crystal & space group & case & theory & remark & result & measured \\
\hline
GeSi3O8 & Pmmm & -0.5% uniaxial strain along [001] & PBEsol & - & unit-cell parameter a 2.738 Å; b lattice parameter 6.001 Å; c lattice constant 6.002 Å; density 4.797 g/cc; mean nearest-neighbour distance 1.786 Å; shortest Ge nearest-neighbour distance 1.839 Å & - \\
hafnium germanate (HfGeO4) & Cmmm & - & PBE & - & bulk modulus B_0 206 GPa & HfGeO4 (I41/a): bulk modulus = 242 GPa \\
hcp gold & P63/mmc & [1-100], [0001] shear strain component = +3.6% & MACE-MPA-0 (machine-learned potential) & - & minimum optical phonon frequency ω_min at the Γ point (imaginary modes negative) 37.15 cm⁻¹ & - \\
Bi5As3 & R3m & constrained to the Sb5As3 lattice & r²SCAN+rVV10 & - & computed VBM–CBM gap 0.00 eV & - \\
B3 aluminium arsenide & - & - & HSE06@PBE & - & computed VBM–CBM gap 2.10 eV & band gap = 2.15 eV (zincblende, 298 K) \\
RuCoPdSi6 & I4mm & - & PBE & - & average volume per atom 14.9 Å3/atom & - \\
TaMoPt2 & Pmm2 & - & PBEsol+SOC & doubtful: it includes the strain energy of another functional's geometry & formation enthalpy -0.52 eV/atom & - \\
HfZrSi4 & P2/c & - & PBE & - & near-Fermi-level density of states (DOS, window half-width ≈ 0.4 eV) 0.333 states/eV per atom & - \\